Computed values

With SOGGA, we obtain for In3GaS4Te2 [Cm, no. 8] an energy of formation of -0.39 eV per atom.

Calculations on Ag2CdSiS3Te [Cm, no. 8] with PBEsol yield an energy of formation of -0.36 eV per atom.

With r2SCAN, we obtain for Pd2NiSn4 [R-3m] an energy of formation of -0.32 eV per atom.

With HSE06, we obtain for Mo2Zn2C [P63/mmc, no. 194] (remark: doubtful: it includes the strain energy of another functional's geometry) an energy of formation of 0.08 eV per atom.

Calculations on Ga4N2AsSb [Pmm2, no. 25] with WC (remark: doubtful: it includes the strain energy of another functional's geometry) yield an energy of formation of 0.01 eV per atom.

Calculations on Ti2FeH2 [I4/mmm, no. 139] with PBEsol yield an energy of formation of -0.50 eV per atom.

With RPA@r2SCAN, we obtain for Pd2Au [I4/mmm, no. 139] an energy of formation of -0.04 eV per atom.

With r2SCAN, we obtain for YAlSi [Cmcm, no. 63] an energy of formation of -0.51 eV per atom.